crystal	system	theory	remark	E_elec(PC) rel. to isolated reactants [kJ/mol]
the aqueous cleavage of the Si-O bond of Si(OSiH3)2(OH)-OSiH3 (a cluster model of SiO2) by water (helped by NH4⁺)	3 further explicit waters, etchant at 1 mol/L, associative path	ωB97M-V/SMD//B3LYP-D4	this method missed its lab check	-37.5
aqueous cleavage of the Si-F bond of Si(OSiH3)2(OH)-F (a cluster model of fluorinated SiO2) by water	3 further explicit waters, in pure water, associative path	ωB97M-V/SMD//B3LYP-D4	this method missed its lab check	-18.0
aqueous cleavage of the Ti-N bond of Ti(OOH)(OH)2-NHTi(OH)3 (a cluster model of titanium nitride in peroxide) by HF2⁻	3 further explicit waters, etchant at 1 mol/L, a path on which the metal first binds the new group	ωB97M-V/SMD//B3LYP-D4	this method missed its lab check; includes the metal's uptake of water; the metal may hold too few waters; forms with a further bridge, which can be much lower, were left out	-171.1
Si–Si cleavage step in silicon wet etching by aqueous HF with H3O⁺ (cluster model Si(SiH3)2(OH)-SiH3)	3 further explicit waters, etchant at 1 mol/L, its parts already together, associative path	ωB97M-V/SMD//B3LYP-D4	this method missed its lab check; a structure keeps a stray imaginary mode	-143.4
aqueous cleavage of the Si-O bond of Si(CH2Cl)(OH)2-OSiH3 (a cluster model of a low-k film or a silane's monolayer) by water	3 further explicit waters, in pure water, associative path	ωB97M-V/SMD//B3LYP-D4	this method missed its lab check	-25.0
aqueous Ge(OH)3-SnH3 + OH⁻ reaction (Ge–Sn cleavage, GeSn cluster model)	3 further explicit waters, etchant at 1 mol/L, associative path	ωB97M-V/SMD//B3LYP-D4	this method missed its lab check	-47.3
water-induced Ge–Ge bond scission in the GeH2F-GeH3 cluster model of germanium in aqueous solution	3 further explicit waters, in pure water, associative path	ωB97M-V/SMD//B3LYP-D4	this method missed its lab check	-21.8
H2SO4-mediated In–O bond scission in the In2O3 model cluster In(OH)2(H2O)-OIn(OH)2(H2O) in water	3 further explicit waters, etchant at 1 mol/L, its parts already together, a path on which the metal first binds the new group	ωB97M-V/SMD//B3LYP-D4	this method missed its lab check; includes the metal's uptake of water; the metal may hold too few waters; forms with a further bridge, which can be much lower, were left out	-195.6